{"compound": "tetragonal MnFe", "space_group": "P4/mmm", "method": "DFT (LDA)", "remark": "doubtful", "mixing enthalpy (reference states: Fe and Mn, both in space group Fm-3m) [meV/atom]": -33.07}
{"compound": "monoclinic Na2In4I3Cl3", "space_group": "C2", "method": "WC", "remark": "doubtful: it includes the strain energy of another functional's geometry", "mixing enthalpy with respect to Immm NaIn2I3 and Immm NaIn2Cl3 [meV/atom]": -11.99}
{"compound": "cubic NbNi3", "space_group": "Pm-3m", "method": "AM05", "net magnetization [μB per atom]": 0.07}
{"compound": "triclinic La4Se5S", "space_group": "P-1", "method": "SCAN+rVV10", "volume per atom [A^3/atom]": 33.5}